First-principles data

(110) TaPd surface [P4/mmm], 5.9-Å-thick slab by AM05 => density of states within about 0.2 eV of the Fermi level 0.763 states/eV per atom